{"compound": "polar orthorhombic (Pca21) Hf0.5Zr0.5O2 with Al on 12.5% of the cation sites and Nb on 12.5% of the cation sites", "system": "stress-free, one quasi-random Hf12Zr12Al4Nb4O64 cell, single domain, axis 1 the long one and 3 along the polarization as counted from fluorite", "method": "r²SCAN+rVV10", "remark": "functionals disagree widely", "clamped-ion piezoelectric constant e33 [C/m²]": 0.53, "internal-strain part of the piezoelectric constant e33 [C/m²]": -2.59}
{"compound": "F loss from gas-phase CF3CHFCHF2⁺ to give rearranged CHF2CHCF3⁺", "system": "parent molecule: 1,1,1,2,3,3-hexafluoropropane", "method": "ωB97M-V//ωB97X-D3(BJ)", "remark": "not checked against measurements", "dissociation energy at 0 K [eV]": 1.95}
{"compound": "Ta-doped Σ19 (116)[1-10] symmetric tilt grain boundary of bcc Mo", "system": "substitutional solute on the Mo site, 1.63 atoms nm⁻²", "method": "r²SCAN + Landauer transport", "remark": "this method missed its lab check on pure metals' clean boundaries; may not be converged", "specific resistance added to the clean boundary's [fΩ m²]": -0.033, "specific resistance [fΩ m²]": 0.817, "mean electron reflection probability [%]": 50.2, "Landauer conductance per area [×10¹⁵ S/m²]": 0.6143}
{"compound": "fragmentation of surface-bound COH into surface-bound OH and a carbon adatom on the (001) face of beta-Mo2N terminated by molybdenum and nitrogen", "method": "RPBE//rev-vdW-DF2", "remark": "not checked against measurements", "reaction energy (each species adsorbed separately) [eV]": -1.30}
{"compound": "reduced-density amorphous InGaZnO4 (ρ = 4.75 g cm⁻³)", "system": "Zn atom (bonded to 4 O; 3.43 Å from the defect) at interstitial H (charge -1; as H on metal; nearest metals In at 1.8 Å, Ga at 2.7 Å, Zn at 2.8 Å, Ga at 3.1 Å and In at 3.3 Å)", "method": "r2SCAN", "remark": "such values missed their lab check; a learned potential made the glass; usually not the lowest form at this charge", "quadrupole coupling C_Q of ⁶⁷Zn [MHz]": -9.5, "field-gradient asymmetry η": 0.46}
{"compound": "BCl3 adsorbed on hydroxylated rutile SnO2(110), with 4.7 terminal OH and 4.7 bridging OH per nm²", "system": "coverage 0.78 per nm², intact", "method": "rev-vdW-DF2//r²SCAN+rVV10", "remark": "not checked against measurements; depends on the slab's thickness", "adsorption energy (negative if bound) [eV]": -1.11}
{"compound": "zinc-blende Ge0.5Si0.5", "system": "substitutional Sb impurity at the Si site (SbSi), ordered structure, +1 charge state, defect concentration 1×10²⁰ cm⁻³, electron-phonon scattering neglected", "method": "PBEsol (partly with r²SCAN force constants) + T-matrix and Boltzmann transport", "remark": "the same calculation in r2SCAN missed its lab check on dopants that give free carriers; the real, disordered material conducts heat much less well", "lattice thermal conductivity at 300 K (with only the defect's mass change) [W/(m K)]": 53.3, "lattice thermal conductivity at 300 K (with only the defect's force-constant change) [W/(m K)]": 88.8}
{"compound": "fluorinated m-ZrO2(-111), F areal density 18.0 × 10¹⁴ cm⁻²", "system": "etch step *ZrF5 + *O + HF(g) + H2O(g) → *ZrF5-F + *O-H + H2O(g) (HF splitting its H-F bond over ZrF5 and O, with H2O as the proton's relay), 1.33 nm² supercell", "method": "rev-vdW-DF2//r²SCAN+rVV10", "remark": "not checked against measurements; other bonds change too; the product isn't quite the equation's; the surface is metastable, as it has a lower form", "reaction energy (from the separated reactants to the separated products) [eV]": 0.22}
{"compound": "H_1 on Cu(110)", "method": "transition-state theory on r²SCAN+rVV10", "remark": "this method missed its lab check on barriers; only a scale, as the barrier is under 3 kT", "rate per path of hopping in the easiest direction (400 °C) [s⁻¹]": 1.7e+12}
{"compound": "gaseous Ru(PF3)4⁺", "system": "doublet, cation of: tetrakis(trifluorophosphine)ruthenium", "method": "ωB97X-D3(BJ)", "Ru-P distance (center to ligand) [Å]": 2.284, "smallest P-Ru-P angle [degrees]": 90, "largest P-Ru-P angle [degrees]": 180}
{"compound": "dissociative electron ionisation of an isolated SiH2BrI molecule giving neutral SiH2I, Br⁺ and 2 outgoing electrons", "method": "ωB97M-V//ωB97X-D3(BJ)", "remark": "not checked against measurements", "thermochemical threshold energy at 0 K [eV]": 15.55}
{"compound": "α-cristobalite SiO2(101) with 4.9 Q³ silanols/nm²", "system": "Cl atom (bonded to Ta; Cl-Ta 2.25 Å) of intact adsorbed TaCl5, at a coverage of 0.61/nm²", "method": "PBEsol ΔSCF on r²SCAN+rVV10 geometries", "remark": "its lab check passed, but had no case like this", "core-level Cl 2p3/2 binding energy (from the vacuum level of the adsorbate-free surface, calibrated to one measured line) [eV]": 205.26}
{"compound": "gaseous Zn(tmeda)(C4H7)2 (C4H7 has SMILES [CH-]=C(C)C)", "system": "from the crystal with space group P21/c, 4 formula units per primitive cell", "method": "rev-vdW-DF2", "dipole moment [D]": 4.58, "mean Zn-C bond length [Å]": 1.960, "mean Zn-N bond length [Å]": 2.374}
{"compound": "4H-SiC", "space_group": "P63mc", "system": "interstitial Mo, 4H polytype, neutral", "method": "r2SCAN", "distance from Mo to Si (the 4th to 6th nearest Si) [Å]": 2.48, "stretching force constant between Mo and Si (the 4th to 6th nearest Si) [eV/Å²]": 4.0}
{"compound": "gas-phase dissociative electron attachment e⁻ + GeMeF3 → GeF3 + CH3⁻", "method": "CCSD(T)//ωB97X-D3(BJ)", "remark": "not checked against measurements", "thermochemical threshold energy at 0 K [eV]": 3.72}
{"compound": "HfCl4/Ge(111):H, with each top-layer Ge bonded to a single H", "system": "molecular adsorption, coverage 0.80 nm⁻²", "method": "RPBE-D3//r²SCAN+rVV10", "remark": "not checked against measurements", "adsorption energy (negative if bound) [eV]": -0.44}
{"compound": "cluster of 4 Cu atoms on freestanding single-layer MoS2 with one S vacancy per 16 top-layer S sites", "system": "best structure from the search, no reaction with the substrate", "method": "rev-vdW-DF2", "remark": "the same calculation in r2SCAN+rVV10 missed its lab check; each separated part has a vacancy of its own", "binding energy per atom against isolated adatoms (positive if bound) [eV]": -0.23, "energy to detach one atom as an isolated adatom [eV]": -0.02, "energy to split into adsorbed clusters of 2 and 2 atoms [eV]": 1.04}
{"compound": "metathesis reaction SiH3N(CH3)2 + BCl3 → SiH2ClN(CH3)2 + BHCl2 in the gas phase", "method": "ωB97X-D3(BJ)", "Si-Cl distance (new bond in the first product) [Å]": 2.07, "Si-Cl Mayer bond order (new bond in the first product)": 1.11, "Hirshfeld charge on the Si in the first product [e]": 0.36, "B-H distance (new bond in the second product) [Å]": 1.19, "B-H Mayer bond order (new bond in the second product)": 0.98, "Hirshfeld charge on the B in the second product [e]": 0.16}
{"compound": "aqueous [Ce(SO4)(H2O)7]⁺", "system": "dodecahedral, doublet, ligand bound by 1 sulfuryl O; ligand, in any protonation state: sulfate", "method": "ωB97M-V/SMD//B3LYP-D4 with no outer waters", "HOMO energy [eV]": -9.058, "LUMO energy (may be a diffuse state) [eV]": 0.279, "continuum solvation energy [kJ/mol]": -716.4, "dipole moment (about the center of mass) [D]": 36.98}
{"compound": "atomic C overlayer on the N-Ti co-terminated (100) face of TiN", "system": "supercell area of 1.07 nm²", "method": "optB88-vdW//rev-vdW-DF2", "remark": "not checked against measurements; the surface itself rearranges; at best metastable in rev-vdW-DF2", "mean formation energy per adsorbate (7.5 per nm², against CH4(g) and H2(g)) [eV]": 3.33}
{"compound": "monoclinic ZrO2 in P21/c symmetry with an Si fraction of 12.5% on the cation sites, dopants occupying neighbouring cation planes in turn, the planes normal to c of the polar phase", "system": "fully relaxed Zr28Si4O64 supercell", "method": "r²SCAN+rVV10", "remark": "the monoclinic phase is strongly distorted", "monoclinic angle [degrees]": 98.7, "volume per cation site [Å³]": 34.25}
{"compound": "c-In2O3", "system": "oxygen–indium divacancy (VO–VIn), charge 0, spin 1/2, on the In site with 6 O at a mean 2.19 Å, about C1 symmetry, nucleus: In with 6 O at 2.13 to 2.25 Å, 2.25 Å from the atom with the most spin", "method": "PBEsol on HSE06 geometries", "remark": "this charge is never the stable one; the isotropic part lacks core polarization", "isotropic ¹¹⁵In hyperfine coupling a [MHz]": -80.4, "axial ¹¹⁵In hyperfine coupling b (A∥ = a + 2b) [MHz]": -2.24}
{"compound": "amorphous In-Ga-Zn-O (In:Ga:Zn = 2:2:1)", "system": "O atom (of a hydroxyl; neighbours Ga at 1.94 Å (which has 4 O), In at 2.23 Å (6 O), In at 2.36 Å (6 O); H at 0.984 Å; 0.98 Å from the defect) at interstitial H (charge -1; as a hydroxyl; nearest metals Ga at 2.6 Å, In at 2.6 Å, Ga at 2.6 Å, In at 2.7 Å and Ga at 3.1 Å)", "method": "LAK on r²SCAN geometries", "remark": "such values missed their lab check; a learned potential made the glass; it may ionize in a larger cell; metals trap two of the electrons, and in HSE06 such forms are almost never as stable as charge +1", "quadrupole coupling C_Q of ¹⁷O [MHz]": -5.44, "field-gradient asymmetry η": 0.30}
{"compound": "initially bare GaN(10-10), after replacing 4.1 N per nm² by 3 Cl each", "system": "reaction N(surface) + 3 HCl(g) → 3 Cl(surface) + NH3(g), 0.99 nm² cell", "method": "rev-vdW-DF2//r²SCAN+rVV10", "remark": "not checked against measurements; a rebuilt layer, which a real surface needn't reach", "mean reaction energy (from zero up to this coverage) [eV]": -3.35, "mean reaction energy (from 3.0 per nm² up to this coverage) [eV]": -2.93}